Calculated properties

Compound	Space group	Method	Result
Sc₂Ir₃PtSi₄	P4̄m2, #115	r²SCAN	Fermi-level density of states g(EF) in the presence of SOC 0.34 per eV per atom; cohesion energy calculated with SO coupling 6.11 eV/atom
La2Pd6BSb	R-3m	r²SCAN	Fermi-level density of states g(EF) in the presence of SOC 0.28 per eV per atom